Calculated properties

PdRu4Si5 [P4/mmm] was studied in PET-OMat-S (machine-learned potential), where its shear modulus (Hill average) equals 74.39 GPa, its Young's modulus (Hill average) equals 200.6 GPa, its elastic constant C11 equals 406.6 GPa, its elastic constant C12 equals 111.2 GPa, its elastic constant C13 equals 163.3 GPa and its elastic constant C33 equals 302.1 GPa.

Au3CuTiZr [Imm2] was studied in PET-OMat-S (machine-learned potential), where its shear modulus (Hill average) equals 39.53 GPa, its Young's modulus (Hill average) equals 108.4 GPa, its highest zone-centre vibration of the computed cell equals 233.4 cm⁻¹, its energy of mixing from Zr2CuAu3 and Ti2CuAu3 in the P4mm structure equals 9.772 meV/atom, its Poisson's ratio (Hill average) equals 0.371 and its longitudinal speed of sound in a polycrystal equals 3.901 km/s.

Within SevenNet-l3i5 (machine-learned potential), Ba2InO4 [I4/mmm] is found to have a shear modulus (Hill average) of 36.66 GPa, a Young's modulus (Hill average) of 95.93 GPa, an elastic constant C11 of 134.9 GPa, an elastic constant C12 of 49.16 GPa, an elastic constant C13 of 59.48 GPa and an elastic constant C33 of 147.6 GPa.

Within MACE-MPA-0 (machine-learned potential), LaLuO3 [C2/m] is found to have a shear modulus (Hill average) of 34.26 GPa, a Young's modulus (Hill average) of 93.77 GPa, a highest zone-centre vibration of the computed cell of 532.4 cm⁻¹, a Poisson's ratio (Hill average) of 0.368, a longitudinal speed of sound in a polycrystal of 4.501 km/s and a transverse speed of sound in a polycrystal of 2.054 km/s.

Ag2GeHgS2Te2 [C2] was studied in DFT (PBEsol), where its shear modulus (Hill average) equals 14.78 GPa, its Young's modulus (Hill average) equals 40.02 GPa, its Poisson's ratio (Hill average) equals 0.354, its longitudinal speed of sound in a polycrystal equals 3.198 km/s, its transverse speed of sound in a polycrystal equals 1.521 km/s and its elastic Debye temperature equals 171.4 K.

Within MACE-MPA-0 (machine-learned potential), Cd2Mg2S2SeTe [Pm] is found to have a shear modulus (Hill average) of 15.28 GPa, a Young's modulus (Hill average) of 41.05 GPa, a highest zone-centre vibration of the computed cell of 321.5 cm⁻¹, an energy of mixing from MgCdSSe and MgCdSTe in the Pmc21 structure of 10.12 meV/atom, a Poisson's ratio (Hill average) of 0.343 and a longitudinal speed of sound in a polycrystal of 4.011 km/s.

Within MACE-MPA-0 (machine-learned potential), Rb3TlLa2In2O8 [C2/m] is found to have a shear modulus (Hill average) of 30.58 GPa, a Young's modulus (Hill average) of 80.03 GPa, a highest zone-centre vibration of the computed cell of 453.4 cm⁻¹, a Poisson's ratio (Hill average) of 0.308, a longitudinal speed of sound in a polycrystal of 4.204 km/s and a transverse speed of sound in a polycrystal of 2.213 km/s.

Co3NiCu3 [R3m] was studied in MACE-MPA-0 (machine-learned potential), where its shear modulus (Hill average) equals 76.32 GPa, its Young's modulus (Hill average) equals 199.2 GPa, its elastic constant C11 equals 311.4 GPa, its elastic constant C12 equals 131.7 GPa, its elastic constant C13 equals 84.93 GPa and its elastic constant C33 equals 309.2 GPa.

Within MACE-MPA-0 (machine-learned potential), BaCa3Se4 [P4/mmm] is found to have a shear modulus (Hill average) of 28.24 GPa, a Young's modulus (Hill average) of 69.55 GPa, an elastic constant C11 of 78.07 GPa, an elastic constant C12 of 31.57 GPa, an elastic constant C13 of 18.28 GPa and an elastic constant C33 of 95.75 GPa.

CdGeO3 [R-3c] was studied in SevenNet-l3i5+D3(BJ) (machine-learned potential), where its shear modulus (Hill average) equals 64.50 GPa, its Young's modulus (Hill average) equals 174.0 GPa, its highest zone-centre vibration of the computed cell equals 724.9 cm⁻¹, its Poisson's ratio (Hill average) equals 0.349, its longitudinal speed of sound in a polycrystal equals 6.179 km/s and its transverse speed of sound in a polycrystal equals 2.974 km/s. When CdGeO3 (garnet) is measured, the longitudinal speed of sound is 5.77 km/s (polycrystal, sample density 6.50 g/cm3) and the transverse speed of sound is 2.95 km/s (polycrystal, sample density 6.50 g/cm3).

Within DFT (PBEsol), ClFr4I5K2 [P-3m1] is found to have a shear modulus (Hill average) of 4.38 GPa, a Young's modulus (Hill average) of 11.57 GPa, an elastic constant C11 of 15.15 GPa, an elastic constant C12 of 7.24 GPa, an elastic constant C13 of 9.60 GPa and an elastic constant C33 of 13.74 GPa.

Within DFT (PBEsol), AgAl4Cu [P3m1] is found to have a shear modulus (Hill average) of 44.99 GPa, a Young's modulus (Hill average) of 117.2 GPa, an elastic constant C11 of 152.7 GPa, an elastic constant C12 of 76.96 GPa, an elastic constant C13 of 66.67 GPa and an elastic constant C33 of 164.0 GPa.

Within MACE-MPA-0 (machine-learned potential), Bi2SbTe4 [Imma] is found to have a shear modulus (Hill average) of 17.03 GPa, a Young's modulus (Hill average) of 43.34 GPa, a highest zone-centre vibration of the computed cell of 130.4 cm⁻¹, an energy of mixing from Bi3Te4 and Sb3Te4 in the Cmmm structure of -0.424 meV/atom, a Poisson's ratio (Hill average) of 0.272 and a longitudinal speed of sound in a polycrystal of 2.799 km/s.

Within MACE-MPA-0 (machine-learned potential), CoFe2Ga3Zr3 [P-6] is found to have a shear modulus (Hill average) of 52.64 GPa, a Young's modulus (Hill average) of 139.5 GPa, a highest zone-centre vibration of the computed cell of 207.8 cm⁻¹, an energy of mixing from ZrCoGa and ZrFeGa in the P-62m structure of -6.543 meV/atom, a Poisson's ratio (Hill average) of 0.325 and a longitudinal speed of sound in a polycrystal of 5.134 km/s.

Within PET-MAD-S 1.6 (machine-learned potential), BeTe2Zn [Pmc21] is found to have a shear modulus (Hill average) of 30.45 GPa, a Young's modulus (Hill average) of 76.02 GPa, a Poisson's ratio (Hill average) of 0.248, a longitudinal speed of sound in a polycrystal of 4.122 km/s, a transverse speed of sound in a polycrystal of 2.385 km/s and an elastic Debye temperature of 267.6 K.

Within EAM (force field), Ta6Co7 [R-3m] is found to have a shear modulus (Hill average) of 50.73 GPa, a Young's modulus (Hill average) of 138.4 GPa, an elastic constant C11 of 256.7 GPa, an elastic constant C12 of 139.5 GPa, an elastic constant C13 of 113.1 GPa and an elastic constant C33 of 286.9 GPa.

Within PET-OMat-S (machine-learned potential), Mg2PtSn [P63/mmc] is found to have a shear modulus (Hill average) of 34.12 GPa, a Young's modulus (Hill average) of 90.42 GPa, an elastic constant C11 of 154.4 GPa, an elastic constant C12 of 107.6 GPa, an elastic constant C13 of 29.41 GPa and an elastic constant C33 of 149.1 GPa.

Cu15Ni4Rh [P4/mmm] was studied in MACE-MPA-0 (machine-learned potential), where its shear modulus (Hill average) equals 54.89 GPa, its Young's modulus (Hill average) equals 145.9 GPa, its elastic constant C11 equals 176.3 GPa, its elastic constant C12 equals 123.9 GPa, its elastic constant C13 equals 126.2 GPa and its elastic constant C33 equals 173.1 GPa.

Co2CuFeGe8La4 [Cm] was studied in MACE-MPA-0 (machine-learned potential), where its shear modulus (Hill average) equals 43.12 GPa, its Young's modulus (Hill average) equals 110.7 GPa, its highest zone-centre vibration of the computed cell equals 274.9 cm⁻¹, its energy of mixing from La2FeCoGe4 and La2CuCoGe4 in the Amm2 structure equals -8.749 meV/atom, its Poisson's ratio (Hill average) equals 0.283 and its longitudinal speed of sound in a polycrystal equals 4.456 km/s.

La6In2Al [P-62m] was studied in PET-MAD-S 1.6 (machine-learned potential), where its shear modulus (Hill average) equals 15.06 GPa, its Young's modulus (Hill average) equals 40.48 GPa, its elastic constant C11 equals 63.77 GPa, its elastic constant C12 equals 39.63 GPa, its elastic constant C13 equals 32.34 GPa and its elastic constant C33 equals 55.28 GPa.

Within PET-MAD-S 1.6 (machine-learned potential), Ca6IrSr2 [Fm-3m] is found to have a shear modulus (Hill average) of 11.12 GPa, a Young's modulus (Hill average) of 28.19 GPa, an elastic constant C11 of 30.01 GPa, an elastic constant C12 of 15.32 GPa, an elastic constant C44 of 14.68 GPa and a Poisson's ratio (Hill average) of 0.268.

Within DFT (PBEsol), Sc6InN7 [I4/mmm] is found to have a shear modulus (Hill average) of 149.7 GPa, a Young's modulus (Hill average) of 361.7 GPa, an elastic constant C11 of 420.9 GPa, an elastic constant C12 of 91.74 GPa and an elastic constant C13 of 113.7 GPa.

Ag6Co2Ti3Zr5 [I4mm] was studied in MACE-MPA-0 (machine-learned potential), where its shear modulus (Hill average) equals 24.81 GPa, its Young's modulus (Hill average) equals 68.94 GPa, its highest zone-centre vibration of the computed cell equals 212.6 cm⁻¹, its energy of mixing from Ti4CoAg3 and Zr4CoAg3 in the P4/mmm structure equals 5.583 meV/atom, its Poisson's ratio (Hill average) equals 0.389 and its longitudinal speed of sound in a polycrystal equals 4.177 km/s.

Within r2SCAN meta-GGA, Ba2CaO3 [Immm] is found to have a shear modulus (Hill average) of 43.31 GPa, a Young's modulus (Hill average) of 110.3 GPa, a Poisson's ratio (Hill average) of 0.274, a longitudinal speed of sound in a polycrystal of 5.093 km/s, a transverse speed of sound in a polycrystal of 2.841 km/s and an elastic Debye temperature of 354.7 K.